cadmium mercury oxide CdHgO2 (space group I-42d) by PBEsol → formation energy per atom -0.62 eV/atom